crystal, symmetry, method, maximum magnetic moment on an individual atom [Bohr magnetons], spontaneous magnetization [T], magnitude of the spin polarization at the Fermi level [%], energy of the lowest non-ferromagnetic order relative to the ferromagnetic state [meV per magnetic atom]
Mn2MoAl, Fm-3m, r2SCAN, 3.39, 1.07, 15, 108